Simulation summary

* amorphous InGaZnO4 of low density (5.53 g/cm³), O atom (neighbours Ga at 1.81 Å (which has 4 O), Zn at 1.95 Å (5 O), In at 2.16 Å (5 O); 3.08 Å from the defect) at an O vacancy holding one H (charge +1; as H on metal; the missing O was bonded to 2 In, 1 Ga and 1 Zn; nearest metals Ga at 1.8 Å, In at 2.2 Å, In at 2.6 Å, Zn at 3.6 Å and Zn at 3.7 Å): r²SCAN (remark: such values missed their lab check; a learned potential made the glass; includes a lasting rearrangement of the glass) oxygen-17 quadrupolar coupling C_Q 5.19 MHz, quadrupole asymmetry parameter η 0.78